LaCo$_{6}$Si$_{4}$ (P$\bar{6}$m2, #187)
functional: r²SCAN
calculated band gap: 0.00 eV

CaAsO$_{3}$ (P1, #1)
functional: HSE
calculated band gap: 4.26 eV

Cs$_{2}$CuHgF$_{6}$ (I4/mmm, #139)
functional: HSE
calculated band gap: 4.06 eV

V$_{4}$CrFe (P4/mmm, #123)
functional: r²SCAN
calculated band gap: 0.00 eV

PtSnS$_{4}$ (P2/m, #10)
functional: HSE
calculated band gap: 1.78 eV

Ba$_{2}$Ag$_{8}$S$_{7}$ (Pmn2$_{1}$, #31)
functional: HSE
calculated band gap: 1.96 eV

Ni$_{2}$Fe$_{3}$W(PO$_{4}$)$_{6}$ (R3, #146)
functional: HSE
calculated band gap: 2.04 eV

ScZn$_{2}$In (P4/mmm, #123)
functional: r²SCAN
calculated band gap: 0.00 eV

RhPd$_{7}$Pt$_{4}$ (P$\bar{3}$m1, #164)
functional: r²SCAN
calculated band gap: 0.00 eV

La2YCu2Al7 (R-3m)
functional: r²SCAN
calculated band gap: 0.00 eV

Sr$_{2}$SnS$_{4}$ (Cmmm, #65)
functional: HSE
calculated band gap: 1.84 eV

CrHoBr6 (C2)
functional: r²SCAN+U+rVV10
remark: 4f levels left out
calculated band gap: 2.10 eV

double perovskite Sr$_{2}$CoNbO$_{6}$ (Fm$\bar{3}$m, #225)
functional: HSE
calculated band gap: 3.79 eV

SrCmN2 (R-3m)
functional: r²SCAN
calculated band gap: 0.00 eV

Bi$_{2}$S$_{2}$BrCl (Pmm2, #25)
functional: r²SCAN+rVV10
calculated band gap: 1.76 eV

Rb$_{2}$PtNpO$_{6}$ (I4/mmm, #139)
functional: HSE
calculated band gap: 0.35 eV

C$_{16}$H$_{15}$N$_{3}$O$_{2}$ (Cc, #9)
functional: HSE
calculated band gap: 3.54 eV

Li3Tl3MnCl8 (R-3m)
functional: HSE
calculated band gap: 2.87 eV

TlCuIO$_{6}$ (P312, #149)
functional: HSE
calculated band gap: 0.26 eV

Sc3Au2Al3 (P-62m)
functional: r²SCAN
calculated band gap: 0.00 eV

protactinium(V) bromide (P2$_{1}$/c, #14)
functional: HSE
calculated band gap: 3.07 eV

Nb$_{3}$Se$_{5}$Cl$_{7}$ (P2$_{1}$/m, #11)
functional: HSE
calculated band gap: 2.00 eV
measured: band gap = 1.49 eV (monoclinic, 300 K)

KRuAsO$_{6}$ (P312, #149)
functional: HSE
calculated band gap: 1.60 eV

Bi3OSe3 (P63/m)
functional: HSE
calculated band gap: 0.00 eV